First-principles data

At the r²SCAN level, YIrO$_{4}$ [P2$_{1}$/c, #14] (remark: elastically unstable) shows a single-crystal elastic constant C11 of 223 GPa, a single-crystal elastic constant C12 of 132 GPa, a single-crystal elastic constant C13 of 104 GPa, a single-crystal elastic constant C22 of 330 GPa, a single-crystal elastic constant C23 of 122 GPa and a single-crystal elastic constant C33 of 321 GPa. At the r²SCAN level, Y6RuCu5 [Cmmm] shows a single-crystal elastic constant C11 of 129 GPa, a single-crystal elastic constant C12 of 57.1 GPa, a single-crystal elastic constant C13 of 54.7 GPa, a single-crystal elastic constant C22 of 128 GPa, a single-crystal elastic constant C23 of 55.8 GPa and a single-crystal elastic constant C33 of 128 GPa. According to r2SCAN+rVV10, C$_{12}$H$_{10}$Na$_{2}$O$_{6}$P$_{2}$ [C2/c, #15] has a single-crystal elastic constant C44 of 7.4 GPa, a single-crystal elastic constant C55 of 32.7 GPa, a single-crystal elastic constant C66 of 7.3 GPa, a single-crystal elastic constant C15 of 40.3 GPa, a single-crystal elastic constant C25 of 8.7 GPa and a single-crystal elastic constant C35 of 18.7 GPa. According to r2SCAN+U, ScWF$_{6}$ [R$\bar{3}$, #148] has a single-crystal elastic constant C15 of -6.4 GPa.